With r²SCAN+rVV10, we obtain for atomic F adsorbed on bare Pt(111) (coverage 0.94 per nm²) (remark: this method missed its lab check; the program warned about an electronic state) an adsorption energy (negative if bound) of -2.96 eV and an adsorption energy (against half a free F2 molecule) of -2.09 eV.
With DLPNO-CCSD(T)/CBS//B3LYP-D4 plus ωB97M-V/SMD solvation with no outer waters, we obtain for the aqueous complexation of [Sb(OH)3] by NH3 to produce [Sb(NH3)(OH)3] (remark: not checked against measurements, and ωB97M-V/SMD's mean absolute error on binding constants is 8.1 log units) a log10 of the equilibrium constant at 25 °C of -3.5.
Calculations on C on O's site in MgO (space group Fm-3m) with HSE06 hybrid DFT yield a zero phonon line (hole capture at charge -1) of 3.73 eV, a relaxation energy (hole capture at charge -1) of 1.18 eV, a mean phonon energy (hole capture at charge -1) of 71 meV, a lower bound on the Huang Rhys factor (hole capture at charge -1) of 16.6, a classical barrier to nonradiative capture (hole capture at charge -1) of 1.37 eV and an emission peak if radiative (hole capture at charge -1) of 2.55 eV.
With r²SCAN+rVV10//rev-vdW-DF2, we obtain for the reaction Pt(CH3)2(CO)2(g) + 2 SiH3Cl(g) → PtSi(s) + SiCl2(g) + 2 CO(g) + 3 H2(g) + 2 CH3(g) (remark: this method missed its lab check, putting depositions too far uphill) an electronic reaction energy of 3.95 eV, a reaction free energy with each gas at 1 bar (200 °C) of 0.41 eV, a reaction free energy with each gas at 1 bar (300 °C) of -0.23 eV and a reaction free energy with each gas at 1 bar (400 °C) of -0.87 eV.
With DFT (PBEsol), we obtain for the band of the torsion of OH bonded to Hf (one mode per cell) at the reacting site before the step Hf-O-H* + ZrCl4 → Hf-O-ZrCl3* + HCl (earlier: HfCl4 binds at O-H and loses Cl as HCl, then H2O replaces the grafted group's Cl with OH, releasing HCl (three times)) on α-cristobalite SiO2(101) slab bearing 4.9 single silanols (≡Si-OH) per square nanometer of surface (1.6 nm² surface cell) (remark: not checked against measurements; less sure, as it couples to atoms that were held) an infrared intensity (per cell, field normal to the surface) of 11 km/mol.
Calculations on the gas-phase dissociative ionization e⁻ + CH3CCl3 → CCl3 + CH3⁺ + 2 e⁻ (parent molecule: 1,1,1-trichloroethane) with PBE0-D3(BJ)//ωB97X-D3(BJ) yield a thermochemical threshold energy at 0 K of 13.47 eV.
Calculations on the bimolecular gas-phase O-transfer step from CuCl + N2O to CuOCl + N2 with ωB97X-D3(BJ) yield a Cu-O distance (new bond in the first product) of 1.70 Å, a Cu-O Mayer bond order (new bond in the first product) of 1.28 and a Hirshfeld charge on the Cu in the first product of 0.53 e.
With r2SCAN meta-GGA, we obtain for B on As's site in zinc-blende AlAs (space group F-43m) (charge -2) an on-site force constant of B (in any direction) of 14.6 eV/Å².
Calculations on the aqueous ligand substitution [NbO(OH)3(H2O)2] + H⁺ + Cl⁻ → [NbOCl(OH)2(H2O)2] + H2O with r²SCAN-D4/SMD//B3LYP-D4 with no outer waters and a literature proton hydration energy (remark: not checked against measurements, and ωB97M-V/SMD's mean absolute error on binding constants is 8.1 log units) yield a log10 of the equilibrium constant at 25 °C of 8.6.
With transition-state theory on r²SCAN+rVV10, we obtain for the reaction Si-O + HCl → Si-Cl + H-O of one molecule with one Si-O bond in OSG (SiCOH) with one methyl group per three Si atoms (modeled as Si30C10O55H30) (r(Si–O) = 1.63 Å, θ(Si–O–Si) = 151°, one bond selected for low E_product, attacked Si CN = 3 (O) + 1 (C), leaving O CN = 2 (Si)) (remark: not checked against measurements; the glass is a bond-switching model; may be several orders of magnitude too high; rough, as the saddle's unstable mode wasn't resolved; no tunnelling or back reaction) a log10 of the rate constant in s⁻¹ (once the molecule is beside the bond, 25 °C) of -8.4 and a log10 of the rate per bond in s⁻¹ (in equilibrium with the gas at 1 bar, 25 °C) of -14.4.
Calculations on Ge-Si bond oxidation in an aqueous medium with H2O2 as the oxidizing agent (SiGe represented by a GeH(GeH3)2-SiH3 cluster) (3 additional H2O treated explicitly, etchant at 1 mol dm⁻³, oxidation in one elementary step as an alternative to the lowest route found) with ωB97M-V/SMD//B3LYP-D4 (remark: this method missed its lab check; ωB97M-V's barriers for Ge and SiGe are far above those from measured etch rates) yield a Gibbs energy barrier at 25 °C (largest rise from the reactants or any minimum reached first) of 132.8 kJ/mol.
Calculations on a free-standing (011) film of 8 cation layers cut from polar orthorhombic (Pca21) HfO2 (polar axis c, with 2 × (OH⁻ added on the positive face and H⁺ added on the negative face) per 37 Å² cell) with r²SCAN+rVV10 (remark: not checked against measurements; it may have no barrier to the lower form; only metastable) yield an effective coordination number in cation layer 1 (counted from the polarization's positive face) of 5.6, an effective coordination number in cation layer 2 (counted from the polarization's positive face) of 6.5, an effective coordination number in cation layer 3 (counted from the polarization's positive face) of 6.6, an effective coordination number in cation layer 4 (counted from the polarization's positive face) of 6.9, an effective coordination number in cation layer 5 (counted from the polarization's positive face) of 7.0 and an effective coordination number in cation layer 6 (counted from the polarization's positive face) of 6.8.